With phonons alone in PBEsol, at 300 K, we obtain for Pd2CdZn (space group P4/mmm) a mean free path of electrons at 300 K of 28.1 nm.
With phonons alone in PBEsol, at 300 K, we obtain for tetragonal CsPd4P3 (space group No. 123) a mean free path of electrons at 300 K of 3.8 nm.
With phonons alone in PBEsol, at 300 K, we obtain for tetragonal MgAg7 (space group No. 139) a mean free path of electrons at 300 K of 34.4 nm.
With phonons alone in PBEsol, at 300 K, we obtain for NaCl-type hafnium monocarbide a mean free path of electrons at 300 K of 24.2 nm.
Calculations on trigonal NaScCu2P2 (space group No. 164) with phonons alone in PBEsol, at 300 K yield a mean free path of electrons at 300 K of 14.9 nm.
Calculations on tetragonal CaNiSi3 (space group No. 107) with phonons alone in PBEsol, at 300 K yield a mean free path of electrons at 300 K of 9.5 nm.
With phonons alone in PBEsol, at 300 K, we obtain for orthorhombic CsPt4P2 (space group No. 65) a mean free path of electrons at 300 K of 8.4 nm.
Calculations on anti-CdI2-type ditantalum carbide with phonons alone in PBEsol, at 300 K yield a mean free path of electrons at 300 K of 17.9 nm.
Calculations on hexagonal YCuSn (space group No. 186) with phonons alone in r2SCAN, at 300 K yield a mean free path of electrons at 300 K of 33.5 nm.
With phonons alone in PBEsol, at 300 K, we obtain for hexagonal TaBeB (space group No. 194) a mean free path of electrons at 300 K of 41.4 nm.
With phonons alone in PBEsol, at 300 K, we obtain for Pt5CdP (space group P4/mmm) a mean free path of electrons at 300 K of 12.5 nm.
Calculations on antifluorite Be2B (space group Fm-3m) with phonons alone in PBEsol, at 300 K yield a mean free path of electrons at 300 K of 14.4 nm.
With phonons alone in PBEsol, at 300 K, we obtain for CaNiCuSi2 (space group I-4m2) a mean free path of electrons at 300 K of 8.6 nm.
With phonons alone in PBEsol, at 300 K, we obtain for trigonal LaYIrI (space group No. 164) a mean free path of electrons at 300 K of 12.0 nm.
With phonons alone in PBEsol, at 300 K, we obtain for rhombohedral Li3Ag3In2 (space group No. 160) a mean free path of electrons at 300 K of 11.2 nm.
Calculations on LaRu2Si2 (space group I4/mmm) with phonons alone in PBEsol, at 300 K yield a mean free path of electrons at 300 K of 10.5 nm.
With phonons alone in PBEsol, at 300 K, we obtain for orthorhombic LiIn2 (space group No. 63) a mean free path of electrons at 300 K of 8.1 nm.
With phonons alone in PBEsol, at 300 K, we obtain for BaRuBH (space group P4/nmm) a mean free path of electrons at 300 K of 3.4 nm.
With phonons alone in PBEsol, at 300 K, we obtain for tetragonal La2LuSn (space group No. 123) a mean free path of electrons at 300 K of 2.4 nm.
Calculations on ScCoGeH (space group P4/nmm) with phonons alone in PBEsol, at 300 K yield a mean free path of electrons at 300 K of 5.6 nm.
With phonons alone in PBEsol, at 300 K, we obtain for cubic ScNbOs2 (space group No. 225) a mean free path of electrons at 300 K of 78.1 nm.
With phonons alone in PBEsol, at 300 K, we obtain for tetragonal Zr2Cd (space group No. 139) a mean free path of electrons at 300 K of 5.5 nm.
With phonons alone in PBEsol, at 300 K, we obtain for trigonal KPd3Bi4 (space group No. 164) a mean free path of electrons at 300 K of 6.2 nm.
With phonons alone in PBEsol, at 300 K, we obtain for Ti3Fe4Si (space group P4/mmm) a mean free path of electrons at 300 K of 68.1 nm.
With phonons alone in r2SCAN, at 300 K, we obtain for tetragonal Ti2PdSb3 (space group No. 115) a mean free path of electrons at 300 K of 3.5 nm.
With phonons alone in r2SCAN, at 300 K, we obtain for tetragonal ZrSnTe (space group No. 129) a mean free path of electrons at 300 K of 15.8 nm.
With phonons alone in PBEsol, at 300 K, we obtain for cubic TiWTc2 (space group No. 225) a mean free path of electrons at 300 K of 29.9 nm.
Calculations on Zr3B2N2 (space group R-3m) with phonons alone in PBEsol, at 300 K yield a mean free path of electrons at 300 K of 13.8 nm.
With phonons alone in PBEsol, at 300 K, we obtain for tetragonal Pd5SnSi (space group No. 123) a mean free path of electrons at 300 K of 26.9 nm.
Calculations on YNi3Be2 (space group P6/mmm) with phonons alone in PBEsol, at 300 K yield a mean free path of electrons at 300 K of 10.3 nm.
With phonons alone in PBEsol, at 300 K, we obtain for tetragonal LaIr2Sn2 (space group No. 139) a mean free path of electrons at 300 K of 6.9 nm.
With phonons alone in PBEsol, at 300 K, we obtain for rock-salt LuS (space group Fm-3m) a mean free path of electrons at 300 K of 4.8 nm.